Calculated properties

Sc4InN5 in R-3m, +2% biaxial strain in the (0001) plane, other dimensions held by DFT-LDA (remark: doubtful) → energy relative to the unstrained cell 14.39 meV/atom
NbW<sub>2</sub>MoSi<sub>8</sub> in Cmmm, no. 65, (100) biaxial strain, ε = -1.5% by PET-OMat-S (machine-learned potential) → energy relative to the unstrained cell 10.30 meV/atom, mean in-plane stress, positive in tension -8.272 GPa
CdAl2HfO6 in P-3m1, +1.5% biaxial strain in the (0001) plane by DFT (PBE) → energy relative to the unstrained cell 3.073 meV/atom, mean in-plane stress, positive in tension 3.008 GPa
ZrTi<sub>3</sub>N<sub>4</sub> in Cmmm, no. 65, (001) biaxial strain, ε = +1.6% by PET-MAD-S 1.6 (machine-learned potential) → energy relative to the unstrained cell 7.428 meV/atom, mean in-plane stress, positive in tension 7.229 GPa
FeCo2Ni in C2/m, -1.5% uniaxial strain along [010] by PET-OMat-S (machine-learned potential) → energy relative to the unstrained cell 1.753 meV/atom, uniaxial stress, positive in tension -3.491 GPa
RuIn<sub>3</sub> in P4<sub>2</sub>/mnm, no. 136, (001) biaxial strain, ε = +1.2% by DFT (PBEsol) → energy relative to the unstrained cell 2.396 meV/atom, mean in-plane stress, positive in tension 1.688 GPa
HfTi<sub>2</sub>VO<sub>8</sub> in P2, no. 3, -2% strain applied along the [010] axis by PET-OMat-S (machine-learned potential) → energy relative to the unstrained cell 2.165 meV/atom, uniaxial stress, positive in tension -2.741 GPa
CdSnO3 in C2/m, -2.4% biaxial strain in the (100) plane by MACE-MPA-0 (machine-learned potential) → energy relative to the unstrained cell 7.276 meV/atom, mean in-plane stress, positive in tension -3.601 GPa
GeSi<sub>2</sub>O<sub>6</sub> in C222, no. 21, -1.5% strain applied along the [001] axis by rigid-ion Morse (force field) → energy relative to the unstrained cell 0.898 meV/atom, uniaxial stress, positive in tension -1.254 GPa
LaCeO<sub>3</sub> in P3m1, no. 156, (0001) biaxial strain, ε = +1.6% by CHGNet 0.3.0 (machine-learned potential) → energy relative to the unstrained cell 4.159 meV/atom, mean in-plane stress, positive in tension 2.570 GPa
HfZrC<sub>2</sub> in R-3m, no. 166, (0001) biaxial strain, ε = +1% by PET-MAD-S 1.6 (machine-learned potential) → energy relative to the unstrained cell 3.631 meV/atom, mean in-plane stress, positive in tension 4.486 GPa
Al2NP in R3m, +2.25% shear strain between [0001] and [1-100] by MACE-MPA-0+D3(BJ) (machine-learned potential) → energy relative to the unstrained cell 1.201 meV/atom, shear stress 1.159 GPa
CuAu-ordered Ga<sub>2</sub>AsSb, (001) biaxial strain, ε = -1.2% by r2SCAN meta-GGA → energy relative to the unstrained cell 2.504 meV/atom, mean in-plane stress, positive in tension -1.321 GPa
SrTiO<sub>3</sub> in Amm2, no. 38, uniaxial strain ∥ [100]: +1.6%, transverse dimensions constant by r2SCAN meta-GGA → energy relative to the unstrained cell 3.002 meV/atom, uniaxial stress, positive in tension 4.981 GPa
CaPdF<sub>6</sub> in R-3, no. 148, (0001) biaxial strain, ε = -3% by MACE-MPA-0 (machine-learned potential) → energy relative to the unstrained cell 2.625 meV/atom, mean in-plane stress, positive in tension -0.774 GPa
ZnCdW<sub>2</sub>O<sub>8</sub> in P2, no. 3, -0.8% strain applied along the [100] axis by r2SCAN meta-GGA → energy relative to the unstrained cell 0.363 meV/atom, uniaxial stress, positive in tension -1.114 GPa
Ti<sub>2</sub>W<sub>3</sub>CN<sub>4</sub> in P3m1, no. 156, -1.5% (0001) biaxial strain, out-of-plane dimension fixed by PET-MAD-S 1.6 (machine-learned potential) → energy relative to the unstrained cell 9.332 meV/atom, mean in-plane stress, positive in tension -10.27 GPa
Ca<sub>3</sub>Hf<sub>3</sub>Cd<sub>2</sub>C<sub>2</sub> in P-4m2, no. 115, (001) biaxial strain, ε = -1.5% by CHGNet 0.3.0 (machine-learned potential) → energy relative to the unstrained cell 5.183 meV/atom, mean in-plane stress, positive in tension -2.669 GPa
rhombohedral Ti2ZnCdO6 in R3, +0.5% biaxial strain in the (0001) plane by MACE-MPA-0 (machine-learned potential) → energy relative to the unstrained cell 0.627 meV/atom, mean in-plane stress, positive in tension 1.750 GPa
Cd<sub>2</sub>SeS in Pmn2<sub>1</sub>, no. 31, (001) biaxial strain, ε = +1% by revPBE → energy relative to the unstrained cell 0.667 meV/atom, mean in-plane stress, positive in tension 0.386 GPa
Mg<sub>2</sub>ZnO<sub>3</sub> in P-3m1, no. 164, (0001) biaxial strain, ε = +2.4% by r2SCAN meta-GGA → energy relative to the unstrained cell 12.82 meV/atom, mean in-plane stress, positive in tension 8.694 GPa
SnGeO<sub>2</sub> in P4/nmm, no. 129, (001) biaxial strain, ε = -0.75% by DFT-LDA → energy relative to the unstrained cell 1.198 meV/atom, mean in-plane stress, positive in tension -1.746 GPa
Au<sub>7</sub>Cu<sub>3</sub> in C2, no. 5, +3% (100) biaxial strain, out-of-plane dimension fixed by SevenNet-l3i5 (machine-learned potential) → energy relative to the unstrained cell 23.15 meV/atom, mean in-plane stress, positive in tension 6.875 GPa
MgZn<sub>3</sub>O<sub>4</sub> in Cm, no. 8, (001) biaxial strain, ε = +1.5% by rigid-ion Morse (force field) → energy relative to the unstrained cell 2.591 meV/atom, mean in-plane stress, positive in tension 2.335 GPa
Ca<sub>3</sub>CdO<sub>4</sub> in Cmmm, no. 65, uniaxial strain ∥ [100]: -1.5%, transverse dimensions constant by DFT (PBEsol) → energy relative to the unstrained cell 2.280 meV/atom, uniaxial stress, positive in tension -3.301 GPa
Cs<sub>3</sub>RbClI<sub>3</sub> in R-3m, no. 166, (10-10) biaxial strain, ε = -1% by MACE-MPA-0 (machine-learned potential) → energy relative to the unstrained cell 0.582 meV/atom, mean in-plane stress, positive in tension -0.202 GPa
Cu<sub>2</sub>O in Pn-3m, no. 224, +1.5% strain applied along the [111] axis by DFT (PBEsol) → energy relative to the unstrained cell 0.025 meV/atom, uniaxial stress, positive in tension 0.096 GPa
Si3GeO8 in Pmmm, +1.5% uniaxial strain along [100] by PET-OMat-S (machine-learned potential) → energy relative to the unstrained cell 2.911 meV/atom, uniaxial stress, positive in tension 7.263 GPa
zincblende BN, +1.2% strain applied along the [110] axis by non-SCC DFTB (tight binding) → energy relative to the unstrained cell 1.808 meV/atom, uniaxial stress, positive in tension 7.470 GPa
Mo<sub>4</sub>SSe<sub>7</sub> in Pm, no. 6, +2.4% strain applied along the [100] axis by PET-MAD-S 1.6+D3(BJ) (machine-learned potential) → energy relative to the unstrained cell 5.792 meV/atom, uniaxial stress, positive in tension 3.773 GPa
rhombohedral graphite (C) in R-3m, +1.5% biaxial strain in the (0001) plane by rev-vdW-DF2 → energy relative to the unstrained cell 14.51 meV/atom, mean in-plane stress, positive in tension 17.31 GPa
monoclinic InSe, +3.6% (001) biaxial strain, out-of-plane dimension fixed by PET-MAD-S 1.6+D3(BJ) (machine-learned potential) (remark: doubtful: it relaxed to a cell whose proportions differ from the given one's by over 8%) → energy relative to the unstrained cell 25.30 meV/atom, mean in-plane stress, positive in tension 3.869 GPa